DFT results

With r²SCAN, we obtain for triclinic SnP$_4$O$_{11}$ [No. 2] a nearest neighbours (P–O) of 1.45 Å and a nearest neighbours (Sn–O) of 2.23 Å.
Calculations on cubic ScPdCuSn [No. 216] with r²SCAN yield an interband ε2 (0.5 eV) of 23, an interband ε2 (0.75 eV) of 14, an interband ε2 (1 eV) of 10, an interband ε2 (1.25 eV) of 11, an interband ε2 (1.5 eV) of 25 and an interband ε2 (2 eV) of 22.
As measured, Nb0.4Mo0.6 (alloy, bcc, Im-3m) has a Debye temperature of 429 K (calorimetric). Calculations on tetragonal Nb$_2$Mo$_3$ [No. 123] with r²SCAN (remark: metallic, and in good metals electrons carry most of the heat) yield a bulk over shear modulus of 2.65, a longitudinal sound speed of 6.07 km/s, a transverse sound speed of 3.04 km/s, a mean sound speed of 3.41 km/s, a Debye temperature of 399 K and a minimum lattice thermal conductivity of 1.0 W/(m K).
Calculations on rhombohedral KLaIn$_2$Br$_6$ [No. 146] with r2SCAN+rVV10 yield a volume of 37.5 Å³ per atom.
With r2SCAN+rVV10, we obtain for monoclinic C$_{11}$H$_{13}$BrN$_2$O$_2$ [No. 4] a field gradient Vzz (Br) of 8.53 ×10²¹ V/m², a field gradient's asymmetry (Br) of 0.87, a quadrupole coupling size (Br) of 63.6 MHz and a highest NQR line (Br) of 35.6 MHz.
With r²SCAN, we obtain for YHf2Rh2 [I4/mmm] a mean interband ε2 from 800 to 2500 nm of 29.
Calculations on hexagonal TiNiZn [No. 189] with r²SCAN yield a field gradient Vzz (Ti) of -0.96 ×10²¹ V/m², a field gradient's asymmetry (Ti) of 0.98, a quadrupole coupling size (Ti) of 5.75 MHz, a highest NQR line (Ti) of 1.10 MHz, a field gradient Vzz (Zn) of 3.06 ×10²¹ V/m² and a field gradient's asymmetry (Zn) of 0.20.
With r²SCAN, we obtain for Sr4Pd5As5 [Cmcm] a plasma frequency of 3.04 eV, a rms Fermi velocity of 4.68 ×10⁵ m/s, a resistivity times mean free path of 28.0 ×10⁻¹⁶ Ω m², a lowest plasma frequency of 2.32 eV, a highest plasma frequency of 4.09 eV and a resistivity times mean free path along best axis of 16.4 ×10⁻¹⁶ Ω m².
Calculations on NaCeTe2 [R-3m] with r2SCAN+rVV10 shifted to the HSE06 gap yield a calculated onset above band gap of 0.27 eV, an onset of direct absorption at 10 per μm of 3.53 eV, a direct absorption at 589 nm of 0.00 per μm and an efficiency of an ideal solar cell 0.5 μm thick by direct absorption of 8.3 %.
With r²SCAN, we obtain for monoclinic Ti$_5$NbC$_3$ [No. 12] a states at the Fermi level of 0.56 per eV per atom.
Calculations on orthorhombic Zr$_2$Ti [No. 63] with r²SCAN yield a net moment of 0.00 μB per atom.
Calculations on rhombohedral K$_2$TaTe$_3$O$_{12}$ [No. 166] with r²SCAN yield an electrons per atom (filled shells, K 3p) of 6.0, a band centre from the Fermi level (filled shells, K 3p) of -14.59 eV, an electrons per atom (filled shells, Ta 5d) of 2.3, a band centre from the Fermi level (filled shells, Ta 5d) of -6.26 eV, an electrons per atom (filled shells, Te 5s) of 0.8 and a band centre from the Fermi level (filled shells, Te 5s) of -11.60 eV.
With r²SCAN, we obtain for cubic MgHfFe$_4$ [No. 216] a mean Bader charge (Mg) of 1.56 e, a mean Bader charge (Hf) of 1.25 e and a mean Bader charge (Fe) of -0.70 e.
Calculations on HfTiRu2 [P4/mmm] with r²SCAN (remark: metallic, and in good metals electrons carry most of the heat) yield an electronic thermal conductivity by Wiedemann Franz at 300 K of 120 W/(m K), a bulk over shear modulus of 1.99, a longitudinal sound speed of 5.65 km/s, a transverse sound speed of 3.10 km/s, a mean sound speed of 3.46 km/s, a Debye temperature of 411 K and a minimum lattice thermal conductivity of 1.1 W/(m K).
With r2SCAN+rVV10, we obtain for tetragonal Sr$_2$Pt$_4$Bi$_3$Sb [No. 115] an electrons per atom (filled shells, Sb 5s) of 1.7, a band centre from the Fermi level (filled shells, Sb 5s) of -9.72 eV, an electrons per atom (filled shells, Sb 5p) of 3.6 and a band centre from the Fermi level (filled shells, Sb 5p) of -3.72 eV.
With r2SCAN+rVV10, we obtain for trigonal Cs$_3$Bi$_2$Cl$_9$ [No. 164] an energy of formation of -1.79 eV per atom.
Calculations on Fr2UTe4 [I4/mmm, no. 139] with HSE06 yield a calculated band gap of 0.00 eV.
Calculations on orthorhombic LaMnGaO$_5$ [No. 55] with r2SCAN+U yield an electrons per atom (filled shells, La 5d) of 1.1, a band centre from the valence band top (filled shells, La 5d) of -2.56 eV, an electrons per atom (filled shells, La 4f) of 0.2, a band centre from the valence band top (filled shells, La 4f) of -1.67 eV, an electrons per atom (filled shells, Mn 3d) of 4.8 and a band centre from the valence band top (filled shells, Mn 3d) of -3.81 eV.
With r²SCAN, we obtain for monoclinic Pd$_4$Pt$_3$Zn$_2$ [No. 12] an energy of formation of -0.32 eV per atom.
With r²SCAN, we obtain for Ba3Ir4Si16 [I4/mmm] a resistivity times mean free path along worst axis of 22.2 ×10⁻¹⁶ Ω m².
Calculations on monoclinic Co$_3$Ni$_2$Ir$_4$ [No. 12] with r²SCAN yield a plasma frequency of 4.57 eV, a rms Fermi velocity of 3.28 ×10⁵ m/s, a resistivity times mean free path of 8.55 ×10⁻¹⁶ Ω m², a lowest plasma frequency of 3.36 eV, a highest plasma frequency of 5.69 eV and a resistivity times mean free path along best axis of 5.58 ×10⁻¹⁶ Ω m².
Calculations on BiCdSe2I [C2/m] with r2SCAN+rVV10 yield a bulk modulus of 37 GPa.
With r2SCAN+U, we obtain for monoclinic Ba$_3$Zr$_2$VO$_9$ [No. 12] a distance to the next valence band of its spin of 1.04 eV.
With r²SCAN, we obtain for tetragonal ScMgMo [No. 129] a unscreened plasma energy of free electrons of 3.98 eV, a least unscreened plasma energy over polarisations of 2.75 eV, a lowest plasmon of 11.13 eV, a plasmonic quality −ε1/ε2 at 633 nm of 0.22, a sunlight absorbed by an opaque piece of 37 % and a daylight through a 10 nm film of 20 %.
Calculations on monoclinic Hf$_4$C$_2$O [No. 12] with r²SCAN yield a states at the Fermi level per eV per atom of its element (Hf 5d) of 0.47, a states at the Fermi level per eV per atom of its element (C 2p) of 0.083 and a states at the Fermi level per eV per atom of its element (O 2p) of 0.065.
With r2SCAN+U+rVV10, we obtain for orthorhombic BaMnO$_2$At [No. 63] a volume of 24.4 Å³ per atom.
Calculations on tetragonal V$_3$WFe$_2$ [No. 123] with r²SCAN yield a resistivity times mean free path along worst axis of 8.89 ×10⁻¹⁶ Ω m² and a spin polarisation of current of -9 %.
With r²SCAN, we obtain for NbCo9Al2 [P4/mmm] a permittivity at 633 nm (ε1) of 0.27 and a permittivity at 633 nm (ε2) of 27.
Calculations on triclinic C$_{34}$H$_{22}$N$_4$O$_8$ [No. 2] with r2SCAN+rVV10 shifted to the HSE06 gap yield a refractive index at 589 nm (at 14° from b) of 1.66, a refractive index at 589 nm (perpendicular to the bc plane) of 1.98 and a refractive index at 589 nm (at 11° from c) of 2.17.
With r²SCAN, we obtain for Au2MnGe [Pmma] a field gradient Vzz (Mn) of -0.55 ×10²¹ V/m², a field gradient's asymmetry (Mn) of 0.91, a quadrupole coupling size (Mn) of 4.38 MHz, a highest NQR line (Mn) of 1.18 MHz, a field gradient Vzz (Ge) of -6.26 ×10²¹ V/m² and a field gradient's asymmetry (Ge) of 0.88.
Calculations on hexagonal Ni$_2$Co$_3$S$_8$ [No. 186] with r²SCAN yield an elastic constant (C11) of 192 GPa, an elastic constant (C12) of 75.7 GPa, an elastic constant (C13) of 72.2 GPa, an elastic constant (C33) of 151 GPa and an elastic constant (C44) of 41.6 GPa.
Calculations on tetragonal VCoNiGa [No. 119] with r²SCAN yield a site moments (V) of 1.01 μB, a site moments (Co) of 1.36 μB and a site moments (Ni) of 0.62 μB.